{"formula": "boron monoarsenide", "sg": "F4̄3m", "case": "APB on (110), after sliding sideways from the ideal structure, under 3% compressive strain along the plane's normal, counting the work against that constant stress", "xc": "PBEsol on r2SCAN geometries", "remark": "not checked against measurements", "planar fault energy [mJ/m²]": 285}
{"formula": "Sb replacing one Rh atom at a depth of 0.8 Å in Si-terminated RhSi(011) (MnP structure)", "case": "axes b < a < c, Sb relaxes off the site", "xc": "RPBE on rescaled rev-vdW-DF2 geometries", "remark": "the same calculation in rev-vdW-DF2 missed its lab check on pure metals", "E_form(Sb_Rh) with respect to SbH₃(g) − 3/2 H₂(g) and solid Rh [eV]": 0.66}
{"formula": "quartz (silicon(IV) oxide)", "sg": "P3₂21", "case": "Sn–F defect pair (Sn_Si–Fᵢ), charge 0, spin 1/2, about C1 symmetry, nucleus: O with 1 Si at 1.68 Å and 1 Sn at 2.07 Å, with the most spin", "xc": "PBEsol on HSE06 geometries", "remark": "HSE06, which gave the structure, may spread the hole too far", "a_iso(¹⁷O) [MHz]": -28.5, "¹⁷O anisotropic hfi parameter (A∥ − a)/2 [MHz]": -94.9, "eQV_zz/h at the ¹⁷O nucleus [MHz]": -7.76, "∫(ρ↑ − ρ↓) dV over the atom's Voronoi cell [electrons]": 0.601}
{"formula": "aluminium nitride", "case": "Bi replacing Al, charge +2, no free-carrier scattering, 1e20 defects/cm³, averaged over directions", "xc": "r2SCAN + T-matrix and Boltzmann transport", "remark": "this method missed its lab check on dopants that give free carriers; the defect's scattering is probably a little low", "lattice thermal conductivity at 300 K with defect scattering from force-constant changes only [W m-1 K-1]": 220}